Simulation summary

clean, 2×1-reconstructed (001) face of silicon, band of the rock of GeH3 bonded to Si (mixed with the motion of the slab's own bonds; 2 modes per cell) at the reacting site after the step GeH4(g) → GeH3* + H* (at the two atoms of one dimer (bare Si and bare Sn)), in-plane cell area of 2.4 nm² | rev-vdW-DF2 (remark: not checked against measurements; the product may have lower forms) | IR band intensity per simulation cell (electric field along the surface normal): 1.6 km/mol
RP-phase Sr<sub>4</sub>Zr<sub>3</sub>O<sub>10</sub>, (001) thin film, -2% in-plane biaxial strain, P21/c, ideal Ruddlesden-Popper setting with a ≤ b | PBEsol on r2SCAN+rVV10 geometries (remark: not checked against measurements; the Ruddlesden-Popper cell can't hold tilts that may lower it) | average Born effective charge of O along the a axis: -2.75 e | average O Born charge Z* parallel to b: -2.75 e | average dynamical effective charge of oxygen in the c direction: -2.68 e
a-InGaZnO (In:Ga:Zn = 1:4:1), O atom (neighbours Ga at 1.85 Å (which has 5 O), Ga at 1.93 Å (5 O), In at 2.11 Å (5 O)), quenched structure 7, no defects, broadening of 1 eV, energy axis shifted so the ZnO peak matches experiment | LAK with a full core hole on r2SCAN geometries (remark: such values missed their lab check; a learned potential made the glass) | oxygen K-edge photoabsorption onset (defined by σ reaching 0.25 Mb): 531.96 eV | normalized first moment of the O K-edge XAS spectrum over 528–548 eV: 538.55 eV | O K-edge XANES peak energy (peak 1 of 2): 534.9 eV | photon energy of O K-edge absorption peak 2 of 2: 536.7 eV
W(110) (clean surface), C atom (bonded to 3 H and C; one of 3 alike) of intact adsorbed GaEt3, θ = 0.88 nm⁻² | r2SCAN ΔSCF on r2SCAN+rVV10 geometries (remark: its lab check passed, but had no case like this; at best metastable, as a reacted form is lower) | binding energy of the C 1s photoemission line (zero at the Fermi level, calibrated using one measured line): 284.52 eV
the reaction CH3CH2I* → CH3CHI* + H* on Rh(111) precovered with 9.9 CO per nm², 1.01 nm² cell | harmonic transition-state theory on r2SCAN+rVV10//rev-vdW-DF2 (remark: the same calculation in rev-vdW-DF2 missed its lab check on clean surfaces' barriers; the slab's lower magnetic state isn't used) | log10 of the forward rate constant in s⁻¹ at 200 °C: 0.5 | log10 of the forward rate constant in s⁻¹ at 300 °C: 2.5 | log10 of the forward rate constant in s⁻¹ at 400 °C: 3.9 | log10 γ (reaction probability per gas-phase collision with the surface, no blocking by the layer, 300 °C): -4.5
Mo-site Sn in amorphous MoN, average over sites | r²SCAN (remark: a learned potential made the glass) | atoms-in-molecules (AIM) charge on Sn: 1.28 e | atomic volume of Sn from Bader analysis: 14.2 Å^3 | magnetic moment per Sn atom: 0 Bohr magnetons | nearest-neighbor distance of Sn: 2.12 Å
the reaction SiH2Cl2* → SiH2Cl* + Cl* on Si-terminated MnP-type RhSi(011) (axes b < a < c) precovered with 4.4 CH2CHCH2 per nm², 1.58 nm² cell | optB88-vdW//rev-vdW-DF2 (remark: not checked against measurements; the layer rearranges into a higher form than its reference, and a lower one may exist) | reaction energy for separately adsorbed reactants and products: 0.05 eV
bare β-Si3N4(0001), C atom (in CHO; bonded to H and O, and to N of the surface) of reacted HCOOH (split into OH (on Si) and CHO (on N and Si)), coverage 0.67 per nm² | PBEsol ΔSCF on r2SCAN+rVV10 geometries (remark: not checked against measurements; the surface is metastable, as it has a lower form; other products may be lower; less sure, as electrons probably drifted into a level that the hole pulls down) | shift in carbon 1s binding energy from that of carbon bonded to H and 2 O in HCOOH vapour: -2.17 eV
monoclinic ZrO<sub>2</sub>, complex of F at an interstitial site and a F-for-O substitution, charge +1, spin 1/2, on the O site with 3 Zr at a mean 2.09 Å, about C1 symmetry, nucleus: Zr with 6 O at 2.05 to 2.29 Å and 2 F at 2.25 to 2.30 Å, 2.29 Å from the atom with the most spin | r2SCAN on HSE06 geometries (remark: the isotropic part is numerically unsure by about 3 MHz; the isotropic part lacks core polarization; in a test radical the isotropic part was over 25% off the all-electron value) | isotropic component of the ⁹¹Zr hyperfine tensor: 5.71 MHz
hexagonal La<sub>2</sub>O<sub>3</sub> (P-3m1, No. 164), complex of an O vacancy and a Hf-for-La substitution, charge -2, spin 3/2, on the O site with 4 La at a mean 2.39 Å, about C3v symmetry, nucleus: La with 6 O at 2.39 to 2.97 Å, with the most spin, mean of 3 alike | PBEsol on HSE06 geometries (remark: hardly checked against measurements for such a metal; the ground state is unsure; the orbital term is left out, and may be large; the isotropic part lacks core polarization) | ¹³⁹La Fermi contact hyperfine coupling: 47.4 MHz | ¹³⁹La dipolar hyperfine term A<sub>dip</sub> (A∥ = A<sub>iso</sub> + 2A_dip): 5.39 MHz
monoclinic HfO2 (P21/c), Ca on Hf's site next to N on O's site, in its lowest form at each charge | r²SCAN (remark: not checked against measurements) | relaxation volume of the defect with charge 0: 7.0 Å^3
SiH<sub>2</sub>Cl<sub>2</sub>* → SiH<sub>2</sub>Cl* + Cl* on Ru/Si-terminated RuSi(110) (CsCl-type) with 7.2 Cl per nm² already adsorbed, in-plane cell area 0.97 nm² | RPBE//rev-vdW-DF2 (remark: the saddle has no imaginary mode on a rigid slab; the surface itself rearranges; the layer rearranges into a higher form than its reference, and a lower one may exist; the saddle is mainly another motion than the bond's breaking) | reverse barrier referenced to the products adsorbed separately: 0.76 eV | energy of the activated complex relative to the reactant in the gas phase: 1.83 eV | transition-state destabilization relative to the clean surface, both energies referenced to the gas (positive = less stable): 1.61 eV
ZB GaAs, complex of a Ga vacancy and a B-for-Ga substitution, charge -1, Cs symmetry, local vibrational mode: the 3rd highest of 3 | r²SCAN | harmonic wavenumber: 470 cm^-1 | vibrational wavenumber in the harmonic approximation using a cell with 64 sites and a single k point: 480 cm^-1 | mode wavenumber in the harmonic approximation (defect B as B-10 rather than B-11): 491 cm^-1
gaseous NbCl5(C2H4), name: pentachloro(ethylene)niobium | ωB97M-V//ωB97X-D3(BJ) | cation relaxation energy (E<sub>rearranged</sub> − E<sub>neutral</sub> geometry): -1.35 eV | energy of the relaxed anion relative to the anion at the neutral geometry: -0.45 eV
HCHO* → CH<sub>2</sub>* + O* on Mo(110) already carrying 8.9 × 10¹⁴ Cl adatoms/cm², in-plane cell area 1.12 nm² | optB88-vdW//rev-vdW-DF2 (remark: the same calculation in rev-vdW-DF2 missed its lab check on clean surfaces' barriers; the layer rearranges into a higher form than its reference, and a lower one may exist) | activation barrier relative to the adsorbed reactant: 0.53 eV | reverse barrier referenced to the products adsorbed separately: 1.79 eV | transition-state destabilization relative to the clean surface, both energies referenced to the gas (positive = less stable): 1.84 eV
the reaction HfHCpCl* → HfCpCl* + H* on Hf/N-terminated HfN(100) | r2SCAN+rVV10//rev-vdW-DF2 (remark: this method puts whole depositions too far uphill) | reaction energy for separately adsorbed reactants and products: 0.52 eV
Co occupying an Al site at the coincidence-site-lattice Σ9 (221)[1-10] symmetric tilt boundary in CsCl-type RuAl, segregation site: most compressed Al, boundary area per solute atom = 0.80 nm² | r²SCAN (remark: not checked against measurements) | energy change on moving the solute from a substitutional site in bulk RuAl to the segregation site: -0.19 eV
ordered Ga<sub>0.25</sub>Al<sub>0.75</sub>P (P-43m, No. 215), Y-for-Ga substitution, ordered alloy | HSE | d<sub>NN</sub>(Y–P) at q = 0: 2.64 Å | off-center displacement of Y (charge state 0): 0.03 Å
clean AlN(10-10) surface, ordered monolayer of the alcohol C18H38O (R-OH → RO* + H*, R = octadecyl, H* on a surface anion), molecular coverage 2.59 nm⁻², 2 per periodic cell | rev-vdW-DF2 | number of tail bonds in the gauche conformation: 0 per cell | mean molecule–substrate bond count: 1 per molecule | mean bonding distance between oxygen in the molecule and aluminum in the surface: 1.75 Å
(101) surface of α-cristobalite SiO<sub>2</sub> with a single-silanol density of 4.9 nm⁻², C atom (in C13H17O4Zr; bonded to H, O and 2 C; one of 2 alike) of the adsorbed product of the step O-Zr(MeCp)2(OMe)* + O3 → O-Zr(MeCp)(OMe)(MeCpO3)* (earlier: Zr(MeCp)2Me(OMe) binds at O-H and loses Me as CH4), θ = 0.61 nm⁻² | r2SCAN on r2SCAN+rVV10 geometries (remark: the product may have lower forms) | ground-state Bader charge of C: 0.41 e | C Bader charge (core-hole state, incl. hole charge): -0.59 e | number of electrons gained by the adsorbate on core-hole formation from Bader analysis, which overestimates the charge transfer: 0.07 | range of initial-state C 1s core-level shifts among like atoms (max − min): 0.23 eV
wurtzite ZnO with Be on 8.33% of the cation sites, (0001) film at +2% biaxial strain, one quasi-random Zn44Be4O48 cell, uniform polarization reversal through the layered hexagonal structure | GGA-PBEsol (remark: the same calculation in r2SCAN+rVV10 missed its lab check; real films switch at far lower fields) | intrinsic switching field from the maximum slope of the energy path, forward: 21.9 MV/cm | intrinsic coercive field from the maximum slope of the switching path, backward: 21.8 MV/cm
a-InGaZnO (In:Ga:Zn = 3:2:1), O atom (bonded to 3 In and 1 Ga; 2.65 Å from the defect) at an O vacancy holding two H (charge +2; as one H on metal and a hydroxyl; the missing O was bonded to 3 In and 1 Ga; nearest metals In at 2.1 Å, In at 2.2 Å, Ga at 2.4 Å, In at 2.4 Å and Ga at 3.7 Å) | HSE06 on r2SCAN geometries (remark: such values missed their lab check; a learned potential made the glass; the sign means little, as η is near 1) | C_Q (e²qQ/h) of ¹⁷O: -1.86 MHz
C1 Si1 (P6<sub>3</sub>mc, No. 186), Ge_Si at the Si core of the basal-plane 90° Shockley partial dislocation, 4H polytype, Burgers vector 1/3⟨1-100⟩, line along ⟨11-20⟩, glide plane (0001), core structure: glide set, with the double-period reconstruction, one defect per 12.3 Å of line | dielectric-dependent r2SCAN hybrid on r2SCAN geometries (remark: the same calculation in r2SCAN missed its lab check in Si) | binding energy to the dislocation in charge state 0 (positive = attractive): 0.27 eV
SiH<sub>2</sub>Cl<sub>2</sub>* → SiH<sub>2</sub>Cl* + Cl* on Br-precovered, Si-terminated tetragonal WSi<sub>2</sub>(112) (6.4 Br/nm²), in-plane cell area 1.24 nm² | harmonic transition-state theory on optB88-vdW//rev-vdW-DF2 (remark: the same calculation in rev-vdW-DF2 missed its lab check on clean surfaces' barriers; the surface itself rearranges; an adsorbed state may be short-lived; the layer has a lower arrangement that the search missed) | log10 of the forward rate constant in s⁻¹ at 200 °C: -9.9 | log10 of the forward rate constant in s⁻¹ at 300 °C: -6.2 | log10 of the forward rate constant in s⁻¹ at 400 °C: -3.5